formula; space group; system; method; vacuum work function [eV]
BaPdZnAl; R3m, rhombohedral; (11-20) slab, 4.4 Å slab; DFT (r2SCAN); 3.07
Ca4PtAu; P4/mmm, tetragonal; (101) slab, 4.0 Å slab; DFT-PBEsol; 2.63
Ti6CBi2; I4/mmm, tetragonal; (101) slab, 9.7 Å slab; WC; 3.62
TiRuRhZn; -; (110) thin film, ~8 Å thick, outermost Rh replaced by Ni; DFT-PBEsol; 4.53